First-principles data

When the first intermediate in the aqueous cleavage of the Si-O bond of SiF3-OTi(OH)3 (a cluster model of a silicate of Ti) by acid hydrolysis with H3O⁺ (3 further explicit waters, etchant at 1 mol/L, associative path; at this point: adduct) is calculated with ωB97M-V/SMD//B3LYP-D4, the bond order (Wiberg) of the Si–O linkage to the departing fragment is 0.73, the partial charge on the central Si from IAO population analysis is 2.04 e and the partial charge on the leaving oxygen from intrinsic atomic orbital analysis is -0.86 e.
We ran r²SCAN+rVV10 on a normal Si–O bond near the SiO2/GaN interface on the (1-100) face (1.3 Å into the amorphous SiO2 from interface 1, total charge 0, reaction: Si-O + H2O → Si-OH + H-O) (remark: one path at one site in one model; the bonds that change differ from those named; may include a change elsewhere in the stack; not checked against measurements) and found that its formation energy of the initial state from the neutral site and gas-phase H2O is -0.39 eV, its apparent activation energy relative to the separated neutral site and gas-phase H2O is 1.75 eV and its formation energy of the final state from the neutral site and gas-phase H2O is -0.72 eV.